Calculated properties

When NbSn2PtSe8 in P2/m is calculated with DFT-LDA (remark: doubtful: it includes the strain energy of another functional's geometry), the formation energy is -0.41 eV atom⁻¹.
When the (100) surface plane of KMnCl3 (potassium manganese chloride) in P4/mbm (slab thickness = 10.3 Å) is calculated with HSE03 (remark: not the ground state), the total magnetic moment per atom is 1.00 μB per atom.
We ran DFT (PBEsol) on neutral helium in an interstitial position in Pd7Ag in Fm-3m (32 atoms per supercell) and found that its mean density of states in a window of roughly ±0.4 eV centred on E_F is 1.329 states/eV per atom.
When oxygen incorporated on the nitrogen sublattice (site 6 of 6) in Ti6HfCN6 in R3m (16.7% O doping) is calculated with HSE03, the mean density of states in a window of roughly ±0.4 eV centred on E_F is 0.348 states/eV per atom.
When the (001) Pd2In surface in Pnma (slab thickness = 16.5 Å) is calculated with r2SCAN meta-GGA, the vacuum work function is 4.42 eV.
We ran r2SCAN meta-GGA on mercury incorporated on the cadmium sublattice (site 6 of 6) in CdS (cadmium sulfide) in Cm (1 of 18 replaced) and found that its ΔE_sub is 1.21 eV.
We ran DFT-LDA on Pd2Te3 in R-3 (remark: doubtful: it includes the strain energy of another functional's geometry) and found that its formation energy is -0.26 eV atom⁻¹.
We ran r²SCAN+SOC on LaScPd6 in P4/mmm and found that its mean density of states in a window of roughly ±0.4 eV centred on E_F is 0.433 states/eV per atom.